transition-state theory on ωB97M-V//r2SCAN+rVV10 gives the reaction O-H* + HBpin → O-B(pin)* + H2 (HBpin = pinacolborane) on amorphous SiO2 with 4.1 OH per nm² (1.45 nm² cell, gas at 10 Pa) (remark: not checked against measurements; one patch of a glass that a learned potential made; the slab has a lower form) a log10 of the desorption rate constant of the gaseous product in s⁻¹ at 250 °C of 12.9.